{"formula": "w-indium nitride", "case": "-3% equibiaxial strain in (10-10)", "xc": "GFN1-xTB (tight binding)", "lowest optical phonon at the zone centre (negative if imaginary) [cm⁻¹]": 65.09}
{"formula": "L10 NiFe", "sg": "#123", "xc": "EAM (force field)", "lowest optical phonon at the zone centre (negative if imaginary) [cm⁻¹]": 199.9}
{"formula": "famatinite-type Ga₀.₇₅Al₀.₂₅As", "xc": "GFN1-xTB (tight binding)", "lowest optical phonon at the zone centre (negative if imaginary) [cm⁻¹]": 58.67}
{"formula": "Ga₆SbPSe₄", "sg": "#12", "xc": "PET-MAD-S 1.6 (machine-learned potential)", "lowest optical phonon at the zone centre (negative if imaginary) [cm⁻¹]": 12.79}
{"formula": "TiW", "sg": "#65", "xc": "DFT (LDA)", "lowest optical phonon at the zone centre (negative if imaginary) [cm⁻¹]": 159.3}
{"formula": "ordered Mg₀.₂₅Zn₀.₇₅O", "sg": "#156", "case": "-1.2% equibiaxial strain in (11-20)", "xc": "DFT-PBEsol", "lowest optical phonon at the zone centre (negative if imaginary) [cm⁻¹]": 69.73}
{"formula": "Pd₂HgAg", "sg": "#12", "xc": "PET-OMat-S (machine-learned potential)", "lowest optical phonon at the zone centre (negative if imaginary) [cm⁻¹]": 83.50}
{"formula": "RhCuAl", "sg": "#69", "xc": "MACE-MPA-0 (machine-learned potential)", "lowest optical phonon at the zone centre (negative if imaginary) [cm⁻¹]": -141.6}
{"formula": "Pb₂LaVO₆", "sg": "#25", "xc": "MACE-MPA-0 (machine-learned potential)", "lowest optical phonon at the zone centre (negative if imaginary) [cm⁻¹]": -253.4}
{"formula": "hcp silver", "sg": "#194", "case": "-1.5% equibiaxial strain in (0001)", "xc": "DFT-PBE", "lowest optical phonon at the zone centre (negative if imaginary) [cm⁻¹]": 61.46}
{"formula": "La₂AgGe₃Si₃", "sg": "#38", "xc": "SevenNet-0 (machine-learned potential)", "lowest optical phonon at the zone centre (negative if imaginary) [cm⁻¹]": -122.1}
{"formula": "ScBN₂", "sg": "#156", "xc": "PET-OMAD-S (machine-learned potential)", "lowest optical phonon at the zone centre (negative if imaginary) [cm⁻¹]": 81.54}
{"formula": "3C-SiC", "sg": "F-43m", "case": "-0.5% uniaxial strain along [001]", "xc": "MEAM (force field)", "lowest optical phonon at the zone centre (negative if imaginary) [cm⁻¹]": 1141}
{"formula": "ordered AlP₀.₇₅As₀.₂₅", "sg": "#38", "case": "under uniaxial strain of -1.2% in the [010] direction", "xc": "DFT-PBEsol", "lowest optical phonon at the zone centre (negative if imaginary) [cm⁻¹]": 79.41, "mean electronic relative permittivity": 8.578, "long-wavelength refractive index (mean over directions)": 2.929}
{"formula": "TiRuIrAl", "sg": "#99", "case": "pressure: 3 GPa", "xc": "PET-OMat-S+D3(BJ) (machine-learned potential)", "lowest optical phonon at the zone centre (negative if imaginary) [cm⁻¹]": 150.4}
{"formula": "TaP", "sg": "P-6m2", "case": "+1.2% biaxial strain in the (0001) plane", "xc": "DFT (LDA)", "lowest optical phonon at the zone centre (negative if imaginary) [cm⁻¹]": 344.1}